Compound	Space group	Case	Theory	Result
SrCo₂Ga₂	I4/mmm, no. 139	-	r²SCAN	Im ε_inter at ħω = 3 eV 9.0; Im ε_inter at ħω = 5 eV 5.6
LiAgInF5	C2/c	-	r²SCAN	cell volume per atom 14 Å³ per atom
CaCe₂PdPt₂Pb₃	Amm2, no. 38	-	r²SCAN	enthalpy of formation -0.9 eV atom⁻¹
RbNaMnBr₄	P2₁/m, no. 11	-	r2SCAN+U+rVV10	average Bader charge of Rb 0.86 e; average Bader charge of Na 0.89 e; average Bader charge of Mn 1.28 e; average Bader charge of Br -0.76 e
BaSrSi4	Pnma	-	r²SCAN	C11 29.1 GPa; C12 26.4 GPa; C13 27.4 GPa; C22 68.4 GPa; C23 19.9 GPa; C33 59.6 GPa
Ba₃PdAg	Cmcm, no. 63	-	r²SCAN	C44 0.2 GPa; C55 7.2 GPa; C66 14.9 GPa
RbCaYBr₆	P-31c, no. 163	-	r2SCAN+rVV10	effective hole mass parallel to the ab plane 12 m_0; hole mass parallel to the c-axis 2.0 m_0
YTa6Sn6	P6/mmm	119Sn Mössbauer spectrum	r²SCAN	⟨δ⟩ relative to CaSnO₃ or SnO₂ 1.69 mm/s